DFT results

Within HSE, PdPtW [Cmcm] is found to have a lowest optical phonon at the zone centre (negative if imaginary) of 83.96 cm⁻¹.
Within r²SCAN, Al3AsGaN3 [P3m1] (-2.4% biaxial strain in (0001), no Poisson relaxation) is found to have a lowest optical phonon at the zone centre (negative if imaginary) of 64.11 cm⁻¹.
Within GGA-PBEsol, L12 HfIr3 (+1.5% [001]/[110] shear strain) is found to have a lowest optical phonon at the zone centre (negative if imaginary) of 130.3 cm⁻¹.
epsilon-InSe [P-6m2] (+3.38% shear strain between [1-100] and [0001]) was studied in vdW-DF2, where its lowest optical phonon at the zone centre (negative if imaginary) equals 13.70 cm⁻¹.
Within r²SCAN, BaSrCaFeO5 [Imm2] (at 4 GPa) (remark: doubtful) is found to have a lowest optical phonon at the zone centre (negative if imaginary) of 91.13 cm⁻¹.
cubic double perovskite Ba2BiLuO6 was studied in GGA-PBEsol, where its lowest optical phonon at the zone centre (negative if imaginary) equals -109.2 cm⁻¹, its mean electronic relative permittivity equals 5.145, its long-wavelength refractive index (mean over directions) equals 2.268 and its birefringence (extraordinary less ordinary index) equals 0.000.
Within r²SCAN, Al2BGaN4 [I-42m] (under an applied pressure of 6 GPa) is found to have a lowest optical phonon at the zone centre (negative if imaginary) of 274.8 cm⁻¹, a mean lattice thermal conductivity at 300 K of 91.14 W/(m K), a lattice thermal conductivity across the c axis at 300 K of 97.19 W/(m K), a lattice thermal conductivity along the c axis at 300 K of 79.05 W/(m K) and a mean lattice thermal conductivity at 300 K with a single isotope of each element of 95.92 W/(m K).
Within HSE06+D3, bismuth selenide bromide [P6_3mc] ((0001)-plane biaxial strain: +1.5%) is found to have a lowest optical phonon at the zone centre (negative if imaginary) of 15.79 cm⁻¹.
BrHTeZr [R3m] was studied in LDA, where its lowest optical phonon at the zone centre (negative if imaginary) equals 113.0 cm⁻¹.
Bi4Gd4Pd3Pt [P-43m] was studied in PET-OMat-S (machine-learned potential), where its lowest optical phonon at the zone centre (negative if imaginary) equals 70.27 cm⁻¹.
Within r²SCAN, zinc silicon nitride [I-42d] (+2% biaxial strain in (110), no Poisson relaxation) is found to have a lowest optical phonon at the zone centre (negative if imaginary) of 175.3 cm⁻¹, a mean electronic relative permittivity of 4.933 and a long-wavelength refractive index (mean over directions) of 2.221. Experimentally, ZnSiN2 (Pna21) has a refractive index of 2.179 (film, at 676.4 nm, in the basal plane, TE min guided mode, assumed to be n_x).
Within GGA-PBEsol, CoNb10Rh [C2/m] (+3% biaxial strain in (100), no Poisson relaxation) is found to have a lowest optical phonon at the zone centre (negative if imaginary) of -58.39 cm⁻¹.
At3NaSr [P6_3/mmc] (under an applied pressure of 3 GPa) was studied in GGA-PBEsol, where its lowest optical phonon at the zone centre (negative if imaginary) equals -71.02 cm⁻¹, its mean electronic relative permittivity equals 4.734, its long-wavelength refractive index (mean over directions) equals 2.176 and its birefringence (extraordinary less ordinary index) equals -0.130.
CuIn [P6_3/mmc] (under an applied pressure of 10 GPa) was studied in SOGGA, where its lowest optical phonon at the zone centre (negative if imaginary) equals 129.3 cm⁻¹.
Sr2NiCuSb2 [P-6m2] (+1.2% biaxial strain in the (0001) plane) was studied in GGA-PBEsol, where its lowest optical phonon at the zone centre (negative if imaginary) equals 62.80 cm⁻¹.
Within SevenNet-l3i5 (machine-learned potential), MgLa2 [Cmcm] (-0.5% biaxial strain in the (001) plane) is found to have a lowest optical phonon at the zone centre (negative if imaginary) of 22.28 cm⁻¹.